Formula  Symmetry  Case  Functional  Remark  Result
ZnInGaSnO6  R3  temperature: 300, bands: hse06, carriers: electrons, doping: 19  perturbation theory (r2SCAN)  -  optical dielectric constant (AMSET input) 4.3
Nb2FeOsSb2 (niobium iron osmium antimonide)  P-4m2  -  r2SCAN  -  bulk modulus 185 GPa
LuMgHgAuS4  P2/m  -  HSEsol  -  computed minimum direct band gap 2.67 eV; computed SOC-corrected band gap 2.21 eV; volumetric mass density 6.25 g cm⁻³; energy relative to competing phases 53 meV atom⁻¹
Mg2AlTaN4 (magnesium aluminum tantalum nitride)  Pmn21  (010) surface  r2SCAN  -  surface energy per unit area 1.33 J/m^2
nickel sulphate  Cmcm  (112) surface, a different cut  r2SCAN  -  surface energy per unit area 0.71 J/m^2
ScAlRhTa3O6F12  P3  -  HSE06  -  computed minimum direct band gap 4.61 eV; computed SOC-corrected band gap 4.50 eV
HfWCo2Si2  P-4m2  temperature: 300  r2SCAN  -  κ_L along the highest-κ direction at 300 K (r2SCAN, BTE) 23.96 W/m·K; isotopically pure average lattice thermal conductivity at 300 K (r2SCAN, BTE) 23.07 W/m·K; τ_4ph⁻¹/τ_tot⁻¹ for heat-carrying modes (r2SCAN-BTE, T = 300 K) 2.1 %; Λ_50 at 300 K (phonon BTE, r2SCAN) 122.6 nm; κ_lat along the a axis at 300 K from the phonon Boltzmann equation in r2SCAN 23.96 W/m·K; b-axis lattice thermal conductivity at 300 K from the Boltzmann transport equation with r2SCAN 23.96 W/m·K
Ta3Zn2GaC  Fd-3m  -  r2SCAN  -  volumetric mass density 12.63 g cm⁻³; energy relative to competing phases 3 meV atom⁻¹; E_coh per atom 5.73 eV atom⁻¹; density of states at the Fermi level 0.32 per eV per atom
tungstic oxide  Cc  (021) surface  r2SCAN+U  may be polar  surface energy per unit area 0.74 J/m^2
Ac-Zn-In compound AcZnIn  P63mc  (10-12) surface  r2SCAN+rVV10  -  surface energy per unit area 1.00 J/m^2
V3MoN4  P-6m2  (21-31) surface  r2SCAN  -  surface energy per unit area 3.13 J/m^2
Mg2Zn5Al2(Br2Cl)2(OH)14F4  P-1  -  r2SCAN+rVV10  -  computed Kane energy parameter of the lowest vertical band-to-band transition 0.00 eV
K2YHf2O2N3  R-3m  -  HSE06  -  computed minimum direct band gap 3.61 eV
La-Ni-Ga compound LaNiGa2  Cmcm  -  r2SCAN  -  intrinsic resistivity at 300 K 66.1 micro-ohm cm
LiZr3TaN6 (lithium zirconium tantalum nitride)  Fdd2  (010) surface  r2SCAN  -  ionization energy 4.52 eV
LaGaGeO5  P-1  (110) surface  r2SCAN  -  ionization energy 6.61 eV
silver indium oxide  R-3m  temperature: 300, grain: 50  Boltzmann equation in PET-MAD, on a structure that the potential relaxed and DFT didn't  -  κ_l,avg (grain size 50 nm, 300 K, MLIP-BTE) 7.82 W/m·K
Rb2Li2Mg3H4F6  I4/mmm  -  a learned potential, on a structure that the potential relaxed and DFT didn't  -  volume after relaxation with a machine-learning interatomic potential instead of DFT 11.61 Å³ per atom; ΔE_f with both energy and relaxation from an ML potential instead of DFT -2.236 eV atom⁻¹; MLIP energy above competing phases (MLIP-relaxed structure, no DFT relaxation) 38 meV atom⁻¹
HfOs  Pm-3m  -  r2SCAN  -  modulus of rigidity (G) 131 GPa; tensile modulus 332 GPa
TiV4MoSi2  P-4m2  -  r2SCAN  the magnetic order is undecided  maximum atomic magnetic moment μ_max 0.23 μB; saturation magnetisation μ_0M_s 0.15 T; abs(P(E_F)) 15 %; E(lowest non-FM order) − E(FM) 0.0 meV per magnetic atom
CuCmO2  R-3m  temperature: 300, grain: 50  Boltzmann equation in r2SCAN+U  without scattering by spins  average lattice thermal conductivity at 300 K from the Boltzmann transport equation with r2SCAN+U 4.67 W/m·K; smallest principal value of the lattice thermal conductivity tensor at 300 K from the Boltzmann transport equation with r²SCAN+U 4.61 W/m·K; ratio of maximum to minimum directional lattice thermal conductivity at 300 K from the Boltzmann transport equation with r2SCAN+U 1.04; average κ_lat (r2SCAN+U, 300 K, grain size 50 nm) 3.1 W/m·K
RbFe3Te3 (rubidium iron telluride)  P21/m  (10-1) surface  r2SCAN  -  surface energy per unit area 0.19 J/m^2
TcRu  Pmma  spin-orbit: if heavy  isotropic Eliashberg theory in r2SCAN  -  r2SCAN superconducting transition temperature from isotropic Eliashberg theory including any spin-orbit correction 5.3 K
Al15Si3P11  Pmm2  -  r2SCAN  -  computed electronic band gap 0.00 eV
Fe3Ge4Sb3  Im-3m  -  r2SCAN  -  maximum atomic magnetic moment μ_max 0.74 μB; saturation magnetisation μ_0M_s 0.00 T; E(lowest non-FM order) − E(FM) -2 meV per magnetic atom
SrHfGeO5  C2/c  -  r2SCAN  -  bulk modulus 112 GPa
Ti2NiAl4Si  Pmmm  -  PBEsol  -  enthalpy of formation -0.50 eV atom⁻¹
WB6O12  R-3  (11-20) surface  r2SCAN  -  ionization energy 7.99 eV
Hf2Ta2C2AsP  P3m1  -  r2SCAN  -  mean atomic volume 14.5 Å³ per atom
Cu7Al  Fm-3m  (110) surface  r2SCAN  -  E_vac − E_F 4.46 eV
ScZrH6  P4/mmm  -  a learned potential, harmonic, on a structure that the potential relaxed and DFT didn't  -  minimum optical mode frequency at Γ from a machine-learning force field (MLFF, imaginary modes negative) -618 cm-1; MLIP highest zone-center phonon frequency without the non-analytical correction 1301 cm-1; lowest vibrational wavenumber among modes that double the unit cell (machine-learned force field, negative when imaginary) -669 cm-1; most negative phonon frequency (MLIP, 0 if no imaginary modes) -669 cm-1; phonon ω_max (MLIP) 1391 cm-1
CaY5P2S4  P-3m1  -  r2SCAN  -  minimum plasma energy over polarizations 2.34 eV; plasma frequency anisotropy ω_p,mid/ω_p,max along the principal axes 1; flat-surface solar absorptance 45 %; visible light transmission (VLT) at 10 nm film thickness 89 %; plasmonic quality factor −ε_1/ε_2 at 633 nm 0.03; optical reflectivity at a wavelength of 633 nm 18 %